Computed values

Within scalar-relativistic Hartree-Fock, an isolated neutral Br–La atom pair (lowest electronic state found, relative to the separate atoms) (remark: not checked against measurements) is found to have an interaction energy (2.2 Å apart) of -0.686 eV and an interaction energy (2.4 Å apart) of -2.713 eV.

A Ga atom (bonded to 5 O; 3.40 Å from the defect) at an O vacancy holding one H (charge -1; as H on metal; the missing O was bonded to 1 Ga and 2 Zn; nearest metals Zn at 1.8 Å, Zn at 2.5 Å, Ga at 2.7 Å, Zn at 3.4 Å and Ga at 3.8 Å) in a-InGaZnO₄ (low density, 5.53 g/cc) was studied in LAK on r2SCAN geometries (remark: such values missed their lab check; a learned potential made the glass; metals trap two of the electrons, and in HSE06 such forms are almost never as stable as charge +1), where its quadrupole coupling C_Q of ⁷¹Ga equals -14.9 MHz.

The reaction OH* + EtOH → OEt* + H2O (EtOH = ethanol) on amorphous Ta2O5 with 4.7 OH per nm² (1.27 nm² cell) was studied in ωB97M-V//r2SCAN+rVV10 (remark: r2SCAN+rVV10 missed its lab check on barriers; one patch of a glass that a learned potential made; the slab has a lower form), where its activation barrier (from the adsorbed state) equals 0.86 eV and its transition-state energy (relative to the separated reactants) equals -0.39 eV.

gaseous AsHPh (name: hydrido(phenyl)arsenic) was studied in binary-encounter-Bethe (BEB) theory on Hartree-Fock orbitals with an ωB97M-V threshold (remark: not checked against measurements), where its total electron-impact ionization cross section at 8 eV equals 0.0480 Å², its total electron-impact ionization cross section at 10 eV equals 0.387 Å², its total electron-impact ionization cross section at 12 eV equals 1.42 Å², its total electron-impact ionization cross section at 15 eV equals 3.35 Å², its total electron-impact ionization cross section at 20 eV equals 6.83 Å² and its total electron-impact ionization cross section at 30 eV equals 11.9 Å².

Rh(111) with adsorbed NbCl₅ and no other surface species or termination layer (coverage 1.01 per nm², intact) was studied in r2SCAN+rVV10 (remark: this method missed its lab check; at best metastable, as a reacted form is lower in r2SCAN+rVV10), where its adsorption energy (negative if bound) equals -4.02 eV.

Within a collision-limit estimate on PBE0-D3(BJ), the gas-phase reaction W(NtBu)2(OH)2 → W(NtBu)2(OH) + OH (remark: not checked against measurements) is found to have a log10 of an upper bound on the high-pressure rate constant in s⁻¹ (200 °C) of -31.8, a log10 of an upper bound on the high-pressure rate constant in s⁻¹ (300 °C) of -22.9 and a log10 of an upper bound on the high-pressure rate constant in s⁻¹ (400 °C) of -16.7.

An H atom (neighbours Ga at 1.62 Å (which has 4 O); nearest O at 2.63 and 2.84 Å) at an O vacancy holding one H (charge +1; as H on metal; the missing O was bonded to 1 In and 2 Ga; nearest metals Ga at 1.8 Å, In at 2.2 Å, Ga at 2.3 Å, Ga at 3.4 Å and Ga at 3.7 Å) in amorphous In-Ga-O with In:Ga = 1:5 was studied in HSE06 on r2SCAN geometries (remark: such values missed their lab check, which had only other elements; a learned potential made the glass), where its quadrupole coupling C_Q of ²H equals 0.064 MHz and its field-gradient asymmetry η equals 0.14.

splitting of surface-bound SiIOC(CH₃)(CHC(CH₃)(O)) into acac* and SiI* on the Co/Si-terminated (100) facet of CoSi (acac: acetylacetonate) was studied in RPBE//rev-vdW-DF2 (remark: not checked against measurements; close to its periodic image, so may depend on the cell's size), where its reaction energy (each species adsorbed separately) equals 0.02 eV.

Cl_i defect in amorphous In-Ga-Zn oxide, cation ratio In:Ga:Zn = 1:2:1 (at a site where it rests at charge -1 as a chloride ion, with Cl bonded to In at 2.57 Å, In at 2.82 Å, Fermi level at the conduction band minimum, against ½Cl2) was studied in DD-PBE0 (remark: a learned potential made the glass; not checked against measurements; one site in one model), where its formation energy (charge -1) equals -1.59 eV.

wurtzite-type AlN with gallium substituted on 12.5% and lanthanum on 12.5% of the cation sites (stress-free, one quasi-random Al36Ga6La6N48 cell) was studied in r²SCAN (remark: not checked against measurements), where its lattice constant a equals 3.222 Å and its lattice constant c equals 5.171 Å.

Within rev-vdW-DF2, SiCl3CH3 adsorbed on Mo(110) (remark: this method missed its lab check) is found to have an adsorption energy (negative if bound) of -0.69 eV and a formation energy (against CH4(g), SiH4(g), HCl(g) and H2(g)) of -3.07 eV.

Lead at a substitutional germanium site at the extrinsic stacking fault on the (111) plane in Ge (germanium) (Fd-3m) (charge 0) was studied in r2SCAN (VASP) (remark: not checked against measurements), where its segregation energy (on the site nearest the fault plane, negative if bound) equals -0.003 eV, its segregation energy (on the lowest site near the fault, negative if bound) equals -0.048 eV and its change in the fault energy per 1% of sites (estimated for a dilute random solution) equals -0.9 mJ/m².

An O atom (bonded to 1 Al at 1.86 Å and 2 Zr at 2.05 to 2.13 Å; 2.9 Å from the defect's centre; 1.6 Å into the amorphous ZrO2 from the interface) at an O vacancy (charge +1; spin moment 1 μB; 3.1 Å into the amorphous ZrO2 from the interface) in a stack of a-ZrO₂ on a-Al₂O₃ was studied in PBEsol ΔSCF on HSE06 geometries (remark: atoms' shifts narrowly missed their lab check; one small model of the interface; includes a wider rearrangement of the stack), where its initial-state part of the O 1s shift (relative to the mean line inside the amorphous ZrO2 without the defect) equals 0.56 eV and its final-state (screening) part of the O 1s shift (relative to the mean line inside the amorphous ZrO2 without the defect) equals 0.35 eV.

Within HSE06 on r2SCAN geometries, an O atom (bonded to 1 In and 3 Zn at 1.92 to 2.18 Å) in amorphous In-Zn-O with In:Zn = 1:2 (defect-free, quenched sample 1) (remark: such values missed their lab check; a learned potential made the glass) is found to have a quadrupole coupling C_Q of ¹⁷O of -2.77 MHz.

A Ga atom (bonded to 4 O; 3.01 Å from the defect) at interstitial H (charge -1; as a hydroxyl; nearest metals Ga at 2.3 Å, Ga at 2.4 Å, Ga at 2.4 Å, Ga at 2.9 Å and Ga at 3.0 Å) in amorphous Ga-Zn-O with Ga:Zn = 5:1 was studied in HSE06 on r2SCAN geometries (remark: such values missed their lab check; a learned potential made the glass; metals trap two of the electrons, and in HSE06 such forms are almost never as stable as charge +1), where its quadrupole coupling C_Q of ⁷¹Ga equals 35.9 MHz.

Within r²SCAN, an In atom (neighbours O at 2.02, 2.06, 2.07 and 2.21 Å; nearest metal Zn at 3.22 Å; 4.46 Å from the defect) at an O vacancy (charge +1; the missing O was bonded to 1 In and 3 Zn; nearest metals In at 2.2 Å, Zn at 2.2 Å, Zn at 2.3 Å, Zn at 2.5 Å and Zn at 3.7 Å) in amorphous mixed oxide of indium, gallium and zinc in the atomic proportions 2:1:2 (remark: not checked against measurements; a learned potential made the glass; it may ionize in a larger cell; this method's Ga and In couplings were 30 to 70% too small in two measured radicals; the isotropic part lacks core polarization; this form is never the stable one in HSE06) is found to have an isotropic ¹¹⁵In hyperfine coupling of 84.2 MHz, a principal ¹¹⁵In hyperfine value (smallest in size) of 81.9 MHz, a principal ¹¹⁵In hyperfine value (middle in size) of 82.2 MHz and a principal ¹¹⁵In hyperfine value (largest in size) of 88.5 MHz.

F atom transfer from adsorbed SiF₂N(CH₃)₂ to the Si-terminated CoSi₂(111) surface, leaving SiFN(CH₃)₂* was studied in rev-vdW-DF2, where its Si-F distance in the transition state (breaking bond) equals 2.31 Å, its magnitude of the transition state's imaginary frequency (rigid slab) equals 157 cm-1, its net Bader charge on the adsorbate in the transition state equals -0.62 e and its zero-point correction to the forward barrier equals -0.05 eV.

The reaction N-H* + butanal → N-(butanal·H)* on amorphous Si₃N₄ with 4.3×10¹⁴ cm⁻² NH₂ and 4.3×10¹⁴ cm⁻² NH (1.16 nm² cell) was studied in ωB97M-V//r2SCAN+rVV10 (remark: not checked against measurements; includes a surface proton's move; its edge-sharing tetrahedra may be unusually reactive; one patch of a glass that a learned potential made; the slab has a lower form), where its reaction energy (from the separated reactants to the adsorbed products, with the surface annealed) equals -0.12 eV.

Within r2SCAN+rVV10, octafluorocyclobutane adsorbed on bare bixbyite In2O3(111) (coverage 0.56 per nm², intact) is found to have a shortest nonbonded distance from adsorbate F to surface In of 2.83 Å and a largest change in C-F bond length on adsorption of 0.016 Å.

Within transition-state theory on optB88-vdW//r2SCAN+rVV10, MoO2Cl2 adsorbed on a full inhibitor layer of trimethoxy(propyl)silane (bound by Si(nPr)(OMe)3 → SiC5H13O2* + CH3O*; 1.3 per nm²) on bare C54-TiSi2(001) (1.57 nm² cell, gas at 10 Pa) (remark: not checked against measurements; the slab has a lower form; with estimated vibrations) is found to have a log10 of the equilibrium fractional coverage by the intact molecule, ignoring reactions (400 °C) of 0.0.

A Zn atom (bonded to 4 O; 3.90 Å from the defect) at interstitial H (charge -1; as a hydroxyl; nearest metals Zn at 2.5 Å, Ga at 2.6 Å, Zn at 2.6 Å, Zn at 2.6 Å and Zn at 2.6 Å) in amorphous Ga-Zn oxide (Ga:Zn = 1:1) was studied in r²SCAN (remark: such values missed their lab check; a learned potential made the glass; it may ionize in a larger cell; metals trap two of the electrons, and in HSE06 such forms are almost never as stable as charge +1; includes a lasting rearrangement of the glass), where its quadrupole coupling C_Q of ⁶⁷Zn equals -29.5 MHz and its field-gradient asymmetry η equals 0.61.

Within B2GP-PLYP-D3(BJ)//ωB97X-D3(BJ), the gas-phase dissociation InMe3 → InMe2 + CH3 (remark: not checked against measurements) is found to have a bond dissociation energy at 0 K of 2.63 eV.

Within ωB97M-V//ωB97X-D3(BJ), the AlO + F⁻ channel of DEA to gaseous AlOF (remark: not checked against measurements) is found to have a thermochemical threshold energy at 0 K of 2.54 eV.

Vacancy-mediated migration of Na in Al₃Sc (scandium trialuminide) (Pm-3m) (on Al's site, paired with a vacancy of Al) was studied in r²SCAN (remark: this method missed its lab check), where its activation energy of diffusion at a fixed vacancy concentration equals 1.07 eV.

an isolated pair of neutral Ba and Pb atoms (lowest electronic state found, head-on collision, by centre-of-mass energy) was studied in scalar-relativistic ωB97M-V (remark: not checked against measurements), where its distance of closest approach (at 300 eV) equals 1.062 Å, its distance of closest approach (at 1000 eV) equals 0.794 Å and its distance of closest approach (at 3000 eV) equals 0.582 Å.

An F atom (in F3Ge; bonded to Ge, and to Cu of the surface; one of 2 alike) of reacted GeF4 (split into F3Ge (on Cu) and F (on Cu)) on bare Cu(111) (coverage 1.14 per nm²) was studied in r2SCAN on r2SCAN+rVV10 geometries (remark: other products may be lower), where its Bader charge of F (ground state) equals -0.74 e, its Bader charge of F (with the core hole, counting its charge) equals -0.04 e and its adsorbate's gain of Bader electrons with the core hole (which overstates the charge transfer) equals 0.47.

Within a collision-limit estimate on r2SCAN-D4//PBE0-D3(BJ), the gas-phase reaction Ga(C5Me5) → Ga + C5Me5 (remark: not checked against measurements) is found to have a log10 of an upper bound on the high-pressure rate constant in s⁻¹ (200 °C) of -16.7, a log10 of an upper bound on the high-pressure rate constant in s⁻¹ (300 °C) of -10.6 and a log10 of an upper bound on the high-pressure rate constant in s⁻¹ (400 °C) of -6.4.

an isolated neutral Be–Cr atom pair (lowest electronic state found, head-on collision, by centre-of-mass energy) was studied in scalar-relativistic MP2 (remark: not checked against measurements), where its distance of closest approach (at 1 eV) equals 1.782 Å, its distance of closest approach (at 3 eV) equals 1.577 Å, its distance of closest approach (at 10 eV) equals 1.184 Å, its distance of closest approach (at 30 eV) equals 0.898 Å, its distance of closest approach (at 100 eV) equals 0.668 Å and its distance of closest approach (at 300 eV) equals 0.4615 Å.

Within r2SCAN+rVV10, the reaction NH2(g) + H* → NH3(g) (abstraction by a radical) at a surface Si atom on H-covered 4H-SiC(0001) (0.98 nm² cell) (remark: this method missed its lab check on barriers) is found to have an activation barrier (from the adsorbed state) of 0.02 eV, a transition-state energy (relative to the separated reactants) of -0.11 eV, a reverse barrier (from the adsorbed products) of 0.91 eV and an overall barrier (largest rise from any state to a later one, desorption included) of 0.13 eV.

Within ωB97M-V/SMD//B3LYP-D4 with 12 explicit outer waters plus a DLPNO-CCSD(T) correction found without them, the aqueous acid–base equilibrium C₂H₈NO⁺ ⇌ H⁺ + C₂H₇NO (ligand, in any protonation state: ethanolamine) (remark: the method's mean absolute error on like measurements is 1.0 log units) is found to have a pKa at 25 °C of 9.7.

An O atom (bonded to 3 In and 1 Ga; 3.27 Å from the defect) at an O vacancy (charge 0; the missing O was bonded to 1 In and 2 Ga; nearest metals In at 1.7 Å, Ga at 1.8 Å, Ga at 2.5 Å, Ga at 3.3 Å and In at 3.4 Å) in amorphous In-Ga oxide (In:Ga = 2:1) was studied in HSE06 on r2SCAN geometries (remark: such values missed their lab check; a learned potential made the glass; includes a lasting rearrangement of the glass), where its quadrupole coupling C_Q of ¹⁷O equals -2.53 MHz.

gaseous IrBr3 (name: iridium tribromide) was studied in ωB97X-D3(BJ), where its Hirshfeld charge on the Ir atom equals 0.18 e, its least positive Hirshfeld charge on one Br atom equals -0.06 e, its most positive Hirshfeld charge on one Br atom equals -0.05 e, its Hirshfeld spin population on the Ir atom equals 1.33, its lowest Hirshfeld spin population on one Br atom equals 0.13 and its highest Hirshfeld spin population on one Br atom equals 0.27.